Calculated properties

Formula; Symmetry; Case; Method; Remark; Result
HfZrO4; Pc; Al on Hf's site next to Mg on Hf's site, an ordered alloy; PBE0; "the host may rearrange around Al_Hf–Mg_Hf(0); the host may rearrange around Al_Hf–Mg_Hf(-1)"; (−/0) charge transition level above the VBM 1.46 eV
γ-Si₃N₄; -; interstitial silicon, optimal growth conditions for forming the defect; r2SCAN with HSE06 band edges; -; formation energy for E_F in the middle of the band gap 7.88 eV
Ag₂CdSiSe₄; I4̄2m; selenium-on-silicon antisite defect; r2SCAN+rVV10 with HSE06 band edges; further charges may be stable; "N_unpaired (q = 0) 0.00; N_unpaired (q = -1) 1; N_unpaired (q = -2) 0.00"
ZnIn₂Te₃Se; P1; aluminum replacing zinc; HSE; further charges may be stable; "(0/+) charge transition level above the VBM 1.63 eV; (0/+) charge transition level below the CBM 0.02 eV"
Zn2SnSiP4; I-4; (101) surface, ending in half a plane of Zn over P; r²SCAN; -; work function φ 4.93 eV
BN; -; Cu migration by the interstitial mechanism, zinc-blende, charge +1; CCSD(T) embedded in RPA+; this method missed its lab check; three-dimensional diffusion barrier 0.42 eV
SrZnTeO₅; C2/c; (001) surface, outermost layer half a layer of SrZnO, subsurface 2 O; r²SCAN; -; "surface energy averaged over both terminations 1.29 J m-2; energy of occupied surface states above the valence band maximum 0.30 eV; directionally averaged mean tensile surface stress f 0.1 N/m"
BiSnSbO₆; P312; vacant bismuth site; r2SCAN with HSE06 band edges; -; "N_unpaired (q = -2) 1; N_unpaired (q = -3) 0.00"
K3Mo2Br9; P63/m; (10-10) surface, ending in half a plane of KBr over Br, from the bulk band edges; HSE; -; IP 6.03 eV
Hf2ZrCu6; P6/mmm; neutral Hf vacancy, Hf-rich; r²SCAN; -; "unrelaxed E_form 3.16 eV; change in total magnetic moment 0.0 μB"
V₂IBr₃; C2/m; -; r2SCAN+U+rVV10; -; "monolayer ionization energy 5.86 eV; depth of the monolayer conduction band minimum below the vacuum level 2.92 eV; single-layer thickness (outermost atoms, center to center) 3.71 Å; single-layer strain on separation from the parent crystal 0.0 %; basal spacing of the crystal 6.53 Å; nearest atom-pair distance across the interlayer gap 3.93 Å"
Zr10Al6O; P-31m; (0001) surface, ending in half a plane of Zr over Zr3Al3; r²SCAN; -; change in distance of the outermost Zr atoms from the slab midplane on relaxation 0.06 Å